Calculated properties

An O atom (bonded to 3 In and 1 Zn; 3.06 Å from the defect) at interstitial H (charge -1; as H on metal; nearest metals In at 1.9 Å, In at 2.0 Å, In at 2.2 Å, In at 3.0 Å and Zn at 3.3 Å) in non-crystalline In-Zn oxide of metal composition In:Zn = 2:1 was studied in r2SCAN meta-GGA (remark: not checked against measurements; a learned potential made the glass; usually not the lowest form at this charge; includes a lasting rearrangement of the glass; without the cell's charged background, about 0.2 eV higher per unit of positive charge; with the core hole its sign may differ), where its O 1s binding energy shift without final-state effects, relative to the O average in the defect-free film equals -0.25 eV and its O 1s BE shift (initial state only, same atom, defective minus pristine) equals 0.09 eV.